First-principles data

With r²SCAN, we obtain for tetragonal Ni12IrGe3 (No. 123) a site moments (Ir) of 0.81 μB. Calculations on orthorhombic BaVTe3 (No. 36) with r2SCAN+rVV10 yield a site moments (V) of 1.76 μB. Calculations on tetragonal Hf4VN4 (No. 87) with r²SCAN yield a site moments (Hf) of -0.04 μB and a site moments (V) of 1.33 μB. Calculations on trigonal Cs3Na2AgF9 (No. 164) with r²SCAN yield a site moments (Ag) of 0.53 μB.